First-principles data

Task: estimate the r2SCAN result for B_W substitutional defect in amorphous W50Si20N30 (mean across local environments, one per site) (remark: a learned potential made the glass).
Answer: QTAIM charge of B 0.86 e, atomic volume of B from Bader analysis 6.0 Å³, B magnetic moment 0 Bohr magnetons and distance between B and the closest atom 1.47 Å

Task: estimate the r2SCAN result for a B antisite on the N site (B_N) in zinc blende boron nitride (charge +4, atom: B with 3 N at 1.57 to 1.58 Å and 4 B at 1.87 to 2.06 Å, part of the defect).
Answer: ground-state partial charge on boron from Bader analysis 1.25 e and defect-induced change in the Bader charge on boron -0.94 e